DFT results

We ran r²SCAN ΔSCF on Y on Al's site next to a vacancy of Al in α-Al2O3 (R-3c) (charge -3, atom: Y with 7 O at 1.98 to 2.84 Å, part of the defect) (remark: such values missed their lab check, which had only other elements) and found that its ΔE<sub>B</sub>(Y 3d) relative to Y_Al (q = 0) is -1.25 eV, its initial-state term of ΔE<sub>B</sub>(Y 3d) (reference: Y on the Al site, defect charge 0) is -1.30 eV and its Y 3d XPS shift due to final-state effects (referenced to yttrium substituting for aluminum in the 0 charge state) is 0.05 eV.